PbSn3Mo2 (Fmm2); PET-OMat-S (machine-learned potential) (remark: without LO-TO splitting); top optical phonon: 211 cm-1
α-SnS (Pnma), under biaxial strain of -1.5% in the (001) plane; MACE-MPA-0 (machine-learned potential) (remark: without LO-TO splitting); top optical phonon: 279 cm-1
BSe (R-3m), +1.6% biaxial strain in the (0001) plane; rev-vdW-DF2 (remark: without LO-TO splitting); top optical phonon: 1025 cm-1
AuTa2 (P4/nmm); r²SCAN (remark: without LO-TO splitting); top optical phonon: 186 cm-1